Calculated properties

At the r2SCAN+D3(BJ) level, trigonal Sn$_4$S$_3$SeTe$_4$ (space group P3m1, No. 156) shows a D(E) averaged from about 0.4 eV below to about 0.4 eV above E$_F$ of 0.247 states/eV per atom.
At the SCAN level, a neutral Hf vacancy (14-fold site) in Hf6RuGa2 (space group P-62m) (27-atom cell) shows a D(E) averaged from about 0.4 eV below to about 0.4 eV above E$_F$ of 0.898 states/eV per atom.
According to PBEsol, the Al$_{Sn}$ defect in tetragonal La$_9$ScSn$_2$ (space group P4/mmm, No. 123) (1 out of 4) has a D(E) averaged from about 0.4 eV below to about 0.4 eV above E$_F$ of 1.272 states/eV per atom.
At the r2SCAN level, cubic Hf$_3$ZrCo$_4$Ni$_4$Zn$_4$ (space group P$\bar{4}$3m, No. 215) shows a D(E) averaged from about 0.4 eV below to about 0.4 eV above E$_F$ of 0.678 states/eV per atom and an energy of mixing ΔE$_{mix}$ (reference states: ZrCoNiZn and HfCoNiZn, both in space group F$\bar{4}$3m) of 0.373 meV per atom.
At the r2SCAN+SOC level, the V$_{Pd}^{×}$ defect (site 1 of 5) in tetragonal ZrPd$_{14}$Au (space group P4/mmm, No. 123) (supercell size: 32 atoms) shows a D(E) averaged from about 0.4 eV below to about 0.4 eV above E$_F$ of 1.091 states/eV per atom.
At the r2SCAN+SOC level, the Ag$_{Zn}$ defect (next to 4 Pt and 4 Zn) in cubic ZrPtZn$_2$ (space group F$\bar{4}$3m, No. 216) (1 out of 16) shows a D(E) averaged from about 0.4 eV below to about 0.4 eV above E$_F$ of 0.414 states/eV per atom.
At the r2SCAN level, CoIrPt2Si2 (space group P-4m2) shows a D(E) averaged from about 0.4 eV below to about 0.4 eV above E$_F$ of 0.690 states/eV per atom and an energy of mixing ΔE$_{mix}$ (reference states: CoPtSi and IrPtSi, both in space group P4/nmm) of -3.716 meV per atom.
At the r2SCAN level, monoclinic Ta$_2$Ti$_4$SnPb (space group C2, No. 5) shows a D(E) averaged from about 0.4 eV below to about 0.4 eV above E$_F$ of 1.190 states/eV per atom and an energy of mixing ΔE$_{mix}$ (reference states: Ti$_6$SnPb and Ta$_6$SnPb, both in space group F4132) of 9.429 meV per atom.